compound, space group, theory, result, lab value
intermetallic NbMo3Mn8, "P3m1, #156", DFT (r2SCAN), shortest Mn–Mn bond length 2.38 Å; shortest Mo–Mo bond length 2.76 Å; distance between the nearest niobium and molybdenum atoms 2.82 Å, -
TaTeCl9, "P-1, #2", r2SCAN+rVV10, elastic stiffness C24 -0.1 GPa; elastic stiffness C25 -0.3 GPa; elastic stiffness C26 -0.9 GPa; elastic stiffness C34 -0.4 GPa; elastic stiffness C35 -2.5 GPa; elastic stiffness C36 0.7 GPa, -
Ca2Au7Zn2, C2/m, DFT (r2SCAN), distance between the nearest gold and zinc atoms 2.59 Å; distance between the nearest calcium and gold atoms 3.05 Å, -
intermetallic Rh4Pt, "Immm, #71", DFT (r2SCAN), heat of formation -0.01 eV atom⁻¹, -
ScMn2Al, P4mm, DFT (r2SCAN), mean atoms-in-molecules (AIM) charge on Sc 1.24 e; mean atoms-in-molecules (AIM) charge on Mn -0.39 e; mean atoms-in-molecules (AIM) charge on Al -0.45 e, -
silver uranium selenide AgUSe3, "R-3, #148", r2SCAN+rVV10 shifted to the HSE06 gap, n(0) 3.17; electronic contribution to the dielectric constant 10.0; index of refraction at 589 nm 3.56; optical anisotropy Δn in the long-wavelength limit 0.152; birefringence at 589 nm 0.302; direct absorption edge (α = 1 μm⁻¹) 1.62 eV, -
intermetallic MnFeRhAl, "P-4m2, #115", DFT (r2SCAN), manganese 3d density of states at the Fermi energy per eV per manganese atom 0.23; iron 3d density of states at the Fermi energy per eV per iron atom 0.99; rhodium 4d density of states at the Fermi energy per eV per rhodium atom 0.35; aluminum 3p density of states at the Fermi energy per eV per aluminum atom 0.17, -
intermetallic Y12Fe6Bi, "Im-3, #204", DFT (r2SCAN), shortest Fe–Fe bond length 2.17 Å; distance between the nearest yttrium and iron atoms 2.75 Å; distance between the nearest yttrium and bismuth atoms 3.53 Å, -
intermetallic YNi3Ga4, "P4/mmm, #123", DFT (r2SCAN), mean Bader basin volume V_Bader of Y 15.4 Å³; mean Bader basin volume V_Bader of Ni 15.9 Å³; mean Bader basin volume V_Bader of Ga 15.4 Å³, -
zirconium titanium oxide ZrTiO4, "I4_1md, #109", DFT (r2SCAN), conduction-band effective mass parallel to the ab plane 2.0 m₀; electron mass parallel to the c-axis 2.6 m₀, -
C15 ZrFe2, -, DFT (r2SCAN), logarithmic derivative of the magnetic moment with respect to volume 1.14; bulk modulus 134 GPa, "bulk modulus = 148.2 GPa (C15, 0.9% porosity, ultrasonic velocities)"
intermetallic Y5RhIr4, "P4/mmm, #123", DFT (r2SCAN), heat of formation -0.87 eV atom⁻¹, -
Na2SeO4, "Cmcm, #63", DFT (r2SCAN), heat of formation -1.47 eV atom⁻¹, Na2SeO4 (Fddd): formation enthalpy = -258 kcal/mol (298 K)
rubidium lutetium nickel sulfide RbLuNiS3, "P2_1/m, #11", r2SCAN+rVV10, b-axis hole effective mass 0.43 m₀; hole effective mass along [101] 2.0 m₀; hole mass mh at 3 degrees from [10−1] 32 m₀, -
Cs3Tm2YS6, C2/m, r2SCAN+rVV10, mean atomic volume 28.0 Å³ per atom, -
Ca2RhPdSn4, Amm2, DFT (r2SCAN), interband imaginary permittivity ε″ at 0.5 eV 39; interband imaginary permittivity ε″ at 0.75 eV 29; interband imaginary permittivity ε″ at 1 eV 22; interband imaginary permittivity ε″ at 1.25 eV 19; interband imaginary permittivity ε″ at 1.5 eV 16; interband imaginary permittivity ε″ at 2 eV 15, -